We ran LAK on Sn2PtSe2S4 [Cm, no. 8] (remark: doubtful: it includes the strain energy of another functional's geometry) and found that its ΔE_f is -0.44 eV/atom.

When MgRuGa(100) [Amm2, no. 38] (6.3 Å thick layer) is calculated with DFT (r2SCAN), the nearest-neighbor distance averaged over all atoms is 2.562 Å, the vertical distance between the film's topmost and bottommost nuclei is 4.456 Å and the shortest interatomic distance d_min is 2.474 Å.

When a neutral Ta vacancy in TaNbRu4Co2 [P4/mmm] (32-atom cell) is calculated with DFT (r2SCAN), the average nearest-neighbor outward relaxation at the defect site is -0.087 Å and the largest atomic shift in the host crystal is 0.117 Å.

When PtN2(001) [Pa-3, no. 205] (12.0 Å thick layer) is calculated with DFT (PBEsol), the surface energy γ is 2.37 J m⁻².

We ran DFT (r2SCAN) on Fe13Co2Ir [P4/mmm, no. 123] and found that its elastic constant C13 is 154.5 GPa, its elastic constant C33 is 276.8 GPa, its elastic constant C44 is 118.9 GPa, its largest atomic spin magnetic moment is 2.888 μ_B, its energy relative to the composition-weighted average of Fe13Ir3 and Fe13Co3 in their P4/mmm forms is 1.854 meV per atom and its Voigt-Reuss-Hill Poisson ratio ν_VRH is 0.299.

We ran r²SCAN+rVV10 on Mo4Cr3(100) [I4/mmm, no. 139] (6.0 Å thick layer) and found that its vacuum work function is 4.05 eV.

When a Ge_Ga center in RuIr6Ga [P4/mmm, no. 123] (substituted fraction x = 1/4) is calculated with PET-OMat-S (machine-learned potential), the substitution energy is 0.63 eV.

We ran SevenNet-0 (machine-learned potential) on MgIn6Sn2(10-11) [P-3m1, no. 164] (8.2 Å thick layer) and found that its surface energy γ is 0.29 J m⁻².

We ran DFT (r2SCAN) on Au3SbBi2(100) [Cmcm, no. 63] (13.6 Å thick layer) and found that its vacuum work function is 4.24 eV.

We ran vdW-DF-cx on a Bi_Zr center in ZrSnSe4 [Cmc2_1, no. 36] (substituted fraction x = 1/6) and found that its computed widest gap in the density of states around E_F is 0.370 eV and its computed occupied-unoccupied gap is 0.000 eV.

We ran r²SCAN+rVV10 on RbAgO2(100) [Cmcm, no. 63] (11.6 Å thick layer) and found that its EA is 3.25 eV.

We ran hybrid DFT (HSE06) on Bi substituting for Mg in MgCd2HgS4 [Pm] (1 in 4) (remark: doubtful: it includes the strain energy of another functional's geometry) and found that its substitution energy is 4.31 eV.

We ran hybrid DFT (HSE06) on NbTa7Mo [Imm2] and found that its ΔE_f is -0.06 eV/atom.

When rutile MgF2(110) (9.8 Å thick layer) is calculated with hybrid DFT (HSE06), the EA is 2.25 eV.

When a Ti_Zr (q = 0) center (site 1 of 2) in Zr4Ti3N7 [P-1, no. 2] (28-site supercell) is calculated with MS1, the density of states within about 0.4 eV of the Fermi energy is 0.388 states/eV per atom.

We ran DFT (r2SCAN) on a Cu_Au center (site 1 of 2) in Ba4Au2AsP [P2/m, no. 10] (substituted fraction x = 1/8) and found that its unit-cell parameter a is 8.114 Å, its b lattice parameter is 4.760 Å, its unit-cell edge length c is 8.250 Å, its ⟨d⟩ from the doped site to its 6 NNs is 3.496 Å and its per-atom volume change ΔV/V_0 is 0.073 %.

We ran DFT (PBEsol) on Co5Pt6Cu [Cmmm, no. 65] and found that its ΔE_f is -0.07 eV/atom.

When FeCoNi3 [Cm, no. 8] is calculated with hybrid DFT (HSE06), the ΔE_f is -0.16 eV/atom.

When V3Mn2ReCo3Pt3 [P-1, no. 2] is calculated with vdW-DF2 (remark: doubtful), the net spin moment is 0.42 μ_B/atom.

When a Li_Ni center in CoNi2Ga6 [P-3m1, no. 164] (substituted fraction x = 1/8) is calculated with DFT (r2SCAN), the unit-cell parameter a is 3.990 Å, the unit-cell edge length c is 9.784 Å, the ⟨d⟩ from the doped site to its 8 NNs is 2.590 Å and the per-atom volume change ΔV/V_0 is 1.439 %.

When Zn4STe3 [Cm, no. 8] is calculated with r²SCAN+D4, the total (electronic + ionic) dielectric constant is 10.3.

When a N_O center (site 2 of 5) in TaTi5O12 [C2/m, no. 12] (substituted fraction x = 1/24) is calculated with MACE-MPA-0 (machine-learned potential), the substitution energy is 3.11 eV.

We ran DFT-LDA on a V_U (q = 0) center in CsUAgSe3 [Cmcm, no. 63] (supercell size: 36 atoms, reference: pure elements) (remark: doubtful: it includes the strain energy of another functional's geometry) and found that its formation energy is 2.43 eV.

When LaPt(100) [Cmcm, no. 63] (5.9 Å thick layer) is calculated with DFT (PBEsol) (remark: doubtful), the vacuum work function is 3.27 eV.